DFT results

| formula | symmetry | theory | result |
|---|---|---|---|
| ordered Bi2Se1.5Te1.5 | No. 10 | PBE+D3(BJ) | ρ_calc 7.811 g/cm3; average nearest-neighbor distance 2.970 Å; a-axis lattice constant 7.390 Å; lattice constant b 4.267 Å; unit-cell parameter c 10.09 Å; β (conventional cell) 103.6 ° |
| Sn2ZnMgO6 | No. 146 | DFT-PBE | ρ_calc 5.979 g/cm3; average nearest-neighbor distance 2.056 Å; a-axis lattice constant 5.338 Å; unit-cell parameter c 14.29 Å; Zn-site bond length averaged over the 3 nearest neighbours 2.055 Å |
| MoAs2 (molybdenum diarsenide) | No. 139 | PBE+D3(BJ) | ρ_calc 8.672 g/cm3; average nearest-neighbor distance 2.733 Å; a-axis lattice constant 3.345 Å; unit-cell parameter c 8.414 Å; Mo-site bond length averaged over the 8 nearest neighbours 2.733 Å |
| Nb6W | No. 69 | DFT-PBEsol | ρ_calc 10.26 g/cm3; average nearest-neighbor distance 2.780 Å; a-axis lattice constant 3.245 Å; lattice constant b 4.541 Å; unit-cell parameter c 32.55 Å; Nb-site bond length averaged over the 8 nearest neighbours 2.819 Å |